- RhY₂Si₂ in C2/m, (010) face, 6.3 Å film: HSE work function 3.71 eV